DFT results

Formula & Space group & System & Theory & Remark & Result \\
\hline
m-phase ZrO$_{2}$ (P21/c), Sr dopant at 3.12% of cation sites, O vacancies at 1.56% (charge-compensating) and 3.12% (uncompensated) of O sites & - & zero stress, one Zr$_{31}$SrO$_{61}$ special quasirandom structure (SQS) & DFT (r2SCAN) & not checked against measurements & average low-frequency dielectric constant at constant strain 20.6; ⟨ε$_{∞}$⟩ 5.38; lowest principal clamped static permittivity ε^S 17.0; intermediate principal low-frequency dielectric constant at constant strain, ionic plus electronic 21.5; maximum principal value of the clamped static dielectric tensor (constant strain) 23.3 \\
In-Ga-Zn oxide (amorphous, 2:1:3 metal atomic ratio) & - & O atom (neighbours Ga at 1.81 Å (which has 4 O), Zn at 2.05 Å (4 O), In at 2.16 Å (6 O)), undefected host, quenched structure no. 5 & LAK ΔSCF on r2SCAN geometries & not checked against measurements; a learned potential made the glass & O 1s binding energy relative to the average for oxygen in the defect-free film -0.18 eV \\
pristine Ta(110) & - & Si atom (in H3NSi3; bonded to H, N and Si, and to 3 Ta of the surface; one of 2 alike) of reacted trisilylamine (split into H3NSi3 (on Ta) and 6 × H (on Ta)), 0.81 nm⁻² coverage & RPBE ΔSCF on r2SCAN+rVV10 geometries & not checked against measurements; other products may be lower & vacuum-referenced Si 2p3/2 BE shift (adsorbate-free substrate's work function added) from the gas-phase SiH$_{3}$(NSi$_{2}$H$_{6}$) value for Si with bonds to 3 H and N -2.67 eV \\
adsorbed Sn cluster of size n = 5 on Pt(111) & - & putative global minimum, unreacted with the surface & r2SCAN+rVV10 & this method missed its lab check; the program warned about an electronic state & energy gain per atom on clustering of isolated adatoms (positive if clustering is favourable) -0.29 eV; detachment energy of one atom to an isolated adatom -0.45 eV; per-atom atomization energy of the supported cluster, to free atoms and the bare surface 5.15 eV; fragmentation energy into adsorbed clusters of 3 and 2 atoms -0.66 eV \\
ring opening of adsorbed cyclo[CCCHCHCHCH] to adsorbed CCHCHCHCHC on Si-terminated Mo$_{5}$Si$_{3}$(110) & - & - & rev-vdW-DF2 & this method missed its lab check & activation energy from the adsorbed reactant 1.52 eV \\
bare Al(100) following sulfur adsorption, 9.4 × 10¹⁴ cm⁻² S added & - & removal of one surface atom as Al(g), A = 1.27 nm² per surface cell & RPBE//r2SCAN+rVV10 & not checked against measurements; a rebuilt layer, which a real surface needn't reach; an upper bound & removal energy of the most easily removed site found, with surface species providing any ligands 3.10 eV \\
RuSi & Pm-3m & under a constant hydrostatic tension of 2 GPa, in tension along [111], other stresses relaxed, stress and strain counted from the hydrostatic state & DFT (r2SCAN) & past the first instability in r2SCAN & Cauchy stress at 22.5% tensile strain 20.3 GPa; Cauchy stress at 25% tensile strain 20.3 GPa; Cauchy stress at 27.5% tensile strain 20.1 GPa; Cauchy stress at 30% tensile strain 19.9 GPa; Cauchy stress at 32.5% tensile strain 19.7 GPa \\
reconstructed clean β-Si$_{3}$N$_{4}$(0001) & - & one impact of a neutral 25 eV Ar atom, 0° off-normal, 0 K slab, initial line of flight 0.67 Å from N (z = 0.5 Å) and 1.64 Å from Si (z = 0.9 Å), depth z positive into the slab from the outermost host atom & r2SCAN molecular dynamics & one trajectory, not a mean & depth of the impinging particle after 42 fs of simulation time 0.21 Å; depth of the impinging particle after 55.1 fs of simulation time 0.55 Å; depth of the impinging particle after 116.8 fs of simulation time 0.99 Å; depth of the impinging particle after 167.3 fs of simulation time -0.04 Å; depth of the impinging particle after 220.2 fs of simulation time -1.82 Å; depth of the impinging particle after 253.4 fs of simulation time -3.03 Å \\
cubic Y$_{2}$O$_{3}$ & Ia-3, #206 & H interstitial, spin magnetic moments of 0 and 1 μB in charge states +1 and 0, respectively & DD-r2SCAN & one charge is never the lowest (negative U); from an extrapolated curve; such values missed their lab check & reorganisation energy λ for q = 0, starting at the q = +1 equilibrium geometry 1.28 eV; Huang–Rhys S of the final charge state 0 after a vertical transition at the geometry of charge state +1 33 \\
the gas-phase protolysis Si(CH3)2(N(CH3)2)(OCH3) + CH3OH → Si(CH3)(N(CH3)2)(OCH3)2 + CH4 & - & - & ωB97X-D3(BJ) & - & reacting Si-C bond length in reactant 1 1.87 Å; BO_Mayer(Si–C) of the reacting bond in reactant 1 1.13; Hirshfeld charge of Si in the first reactant 0.45 e; second reactant's reacting H–O bond length 0.96 Å; H–O Mayer bond order in the second reactant (reacting bond) 0.98 \\
anatase TiO$_{2}$ & - & N replacing O complexed with N replacing O, charge +1, spin 1/2, about Cs symmetry, nucleus: Ti with 4 O at 1.84 to 1.93 Å and 2 N at 1.90 to 2.23 Å, 2.23 Å from the atom with the most spin & DD-PBE0 on HSE06 geometries & hardly checked against measurements for such a metal; this charge is never the stable one; the orbital term is left out, and may be large & ⁴⁷Ti anisotropic hyperfine coupling b (A∥ = a + 2b) 0.44 MHz \\
c-BN & - & C replacing N complexed with a N-site vacancy, charge +1, spin 1/2, about Cs symmetry, nucleus: C with 4 B at 1.49 to 1.62 Å, part of the defect, 4.1 Å from the atom with the most spin & hybrid DFT (HSE06) & - & smallest-magnitude principal component of the carbon-13 HFC tensor -3.59 MHz; ¹³C hyperfine principal value A$_{2}$ (intermediate in magnitude) -3.78 MHz; principal ¹³C hyperfine coupling constant of largest magnitude 9.66 MHz; core-polarization correction to the ¹³C Fermi-contact hyperfine coupling -4.12 MHz \\